Simulation summary

compound  system  functional  remark  ΔrE for separately adsorbed species [eV]
the reaction H2O* + Cl* → HCl* + OH* on Mo(110)  -  r2SCAN+rVV10//rev-vdW-DF2  not checked against measurements  1.10
reaction RuO(dmbd)* → RuO* + dmbd* on Ru(10-15)  dmbd: 2,3-dimethylbutadiene  RPBE//rev-vdW-DF2  this method puts whole depositions too far uphill  -0.75